Computed values

W(110) (clean surface), surface W atom (bonded to 10 W, and to C and O of the adsorbate; 0.1 Å above the adsorbate-free surface's top heavy atom) beside intact adsorbed acetone, surface concentration Γ = 0.88 nm⁻² by r²SCAN on r²SCAN+rVV10 geometries => Bader charge of W (ground state) 0.34 e, Bader charge of W (with the core hole, counting its charge) -0.24 e